First-principles data

reaction Co(acac)2* → Co(acac)* + acac* on Si-terminated CoSi2(111) precovered with 2.7 acac per nm², 1.49 nm² cell, acac: acetylacetonate by optB88-vdW//rev-vdW-DF2 (remark: the same calculation in rev-vdW-DF2 missed its lab check on clean surfaces' barriers; an adsorbed state may be short-lived; the barrier may be far too high, as the path may not begin at the reactant's lowest pose; the layer rearranges into a higher form than its reference, and a lower one may exist; the search may have missed a lower arrangement of the layer) → activation barrier relative to the adsorbed reactant 1.79 eV